Calculated properties

TaNb2Mo3 (Cmm2), (100) face, 9.6 Å thick film
functional: rev-vdW-DF2
vacuum work function: 3.75 eV

Cr3Si-type trimolybdenum silicide, Nb substitutional on Si (Nb_Si), 1/8 substitution
functional: DFT (r2SCAN)
substitution energy: 2.18 eV

PtPdNi2Si2Ge2 (Pm)
functional: MACE-MPA-0 (machine-learned potential)
average volume per atom: 14.4 Å^3/atom

Mg4MnPd5 (P4/mmm)
functional: DFT-PBEsol
remark: not the ground state
spin polarization P close to the Fermi level: -12.97 %
largest single-site spin moment (m_max): 3.886 μB

Sc6ZnSb2 (P-62m), Hf substitutional on Sc (Hf_Sc) (12-fold site), with 16.7% hafnium
functional: DFT (r2SCAN)
unit-cell parameter a: 7.705 Å
lattice constant c: 3.906 Å
mean distance between the dopant and its 12 nearest neighbours: 3.144 Å
ΔV_atom/V_atom: -1.319 %

pyrite-type SnO2 (Pa-3), Ir substituting for Sn, 1 in 8
functional: DFT-PBEsol
substitution energy: 3.46 eV

Ba3Au (R-3m), (11-20) face, 6.9 Å thick film
functional: PET-OMAD-S (machine-learned potential)
surface energy σ: 0.32 J m⁻²

trivanadium tetrasulfide (C2/m)
functional: TM
density of states within about 0.4 eV of the Fermi energy: 0.431 states/eV per atom
spin polarization P close to the Fermi level: 17.88 %
largest single-site spin moment (m_max): 1.750 μB